DFT results

Ge2SeTe (Cm) was studied in QSGW, where its theoretical smallest direct gap equals 0.881 eV.
Rb3NbSe3Te (Cm) (Cm order with 53% unlike pairs) was studied in PBEsol+DMFT, where its theoretical electronic band gap equals 1.98 eV.